First-principles data

r2SCAN meta-GGA gives Sr2Ca in #139 an average volume of strontium atoms by Bader partitioning of 43.6 Å³ and an average volume of calcium atoms by Bader partitioning of 68.8 Å³.
r2SCAN meta-GGA predicts that La2PdPt4As3 in P-4m2 has an average volume of lanthanum atoms by Bader partitioning of 21.0 Å³, an average volume of palladium atoms by Bader partitioning of 17.6 Å³, an average volume of platinum atoms by Bader partitioning of 21.4 Å³ and an average volume of arsenic atoms by Bader partitioning of 17.3 Å³.
r2SCAN meta-GGA gives BiAlOsO6 in #149 an average volume of bismuth atoms by Bader partitioning of 17.4 Å³, an average volume of aluminum atoms by Bader partitioning of 3.2 Å³, an average volume of osmium atoms by Bader partitioning of 10.1 Å³ and an average volume of oxygen atoms by Bader partitioning of 13.1 Å³.
r2SCAN+rVV10 gives Sr2GeAs2 in #14 an average volume of strontium atoms by Bader partitioning of 20.0 Å³, an average volume of germanium atoms by Bader partitioning of 22.5 Å³ and an average volume of arsenic atoms by Bader partitioning of 37.3 Å³.
r2SCAN+rVV10 gives PbAc2I2 in #166 an average volume of lead atoms by Bader partitioning of 50.9 Å³, an average volume of actinium atoms by Bader partitioning of 29.4 Å³ and an average volume of iodine atoms by Bader partitioning of 55.0 Å³.
r2SCAN meta-GGA predicts that Ca3Au3Al8 in C2/m has an average volume of calcium atoms by Bader partitioning of 13.5 Å³, an average volume of gold atoms by Bader partitioning of 35.4 Å³ and an average volume of aluminum atoms by Bader partitioning of 15.7 Å³.
r2SCAN+U predicts that Ni3PaO6 in #146 has an average volume of nickel atoms by Bader partitioning of 8.5 Å³, an average volume of protactinium atoms by Bader partitioning of 15.5 Å³ and an average volume of oxygen atoms by Bader partitioning of 11.5 Å³.
r2SCAN meta-GGA predicts that CaCuSb2 in P4/nmm has an average volume of calcium atoms by Bader partitioning of 14.3 Å³, an average volume of copper atoms by Bader partitioning of 15.7 Å³ and an average volume of antimony atoms by Bader partitioning of 33.0 Å³.
r2SCAN+U gives CrCmO3 in Pnma an average volume of chromium atoms by Bader partitioning of 7.4 Å³, an average QTAIM atomic volume of Cm of 16.1 Å³ and an average volume of oxygen atoms by Bader partitioning of 11.3 Å³.
r2SCAN+rVV10 predicts that C14H14Cl2CuN2O2 in #2 has an average volume of nitrogen atoms by Bader partitioning of 11.6 Å³, an average volume of hydrogen atoms by Bader partitioning of 5.9 Å³, an average volume of copper atoms by Bader partitioning of 10.0 Å³, an average volume of carbon atoms by Bader partitioning of 10.0 Å³, an average volume of oxygen atoms by Bader partitioning of 16.3 Å³ and an average volume of chlorine atoms by Bader partitioning of 32.0 Å³.
r2SCAN meta-GGA gives NiRuSb4 in P2/m an average volume of nickel atoms by Bader partitioning of 13.8 Å³, an average volume of ruthenium atoms by Bader partitioning of 18.6 Å³ and an average volume of antimony atoms by Bader partitioning of 24.0 Å³.
r2SCAN meta-GGA predicts that PdV3S6 in #2 has an average volume of palladium atoms by Bader partitioning of 15.0 Å³, an average volume of vanadium atoms by Bader partitioning of 9.1 Å³ and an average volume of sulfur atoms by Bader partitioning of 21.8 Å³.